Calculated properties

| Crystal | Symmetry | Case | Functional | Remark | Result |
|---|---|---|---|---|---|
| CGe2Pb2Si3 | No. 5 | - | HSE06 | - | energy of mixing from CGe2Si5 and CGe2Pb5 in the I-42m structure 89.65 meV/atom |
| NaAg2ScCl6 | R3 | - | evGW0@r2SCAN | - | computed smallest direct gap 5.505 eV |
| In2Al4P5Bi | No. 156 | - | PBEsol+D3(BJ) | doubtful: it includes the strain energy of another functional's geometry | energy of formation -0.23 eV per atom |
| ordered Sc0.5Al0.5N | No. 123 | biaxial ε_∥ = +3.6%, (001) plane | PET-MAD-S 1.6+D3(BJ) (machine-learned potential) | - | volume 10.4 Å³ per atom |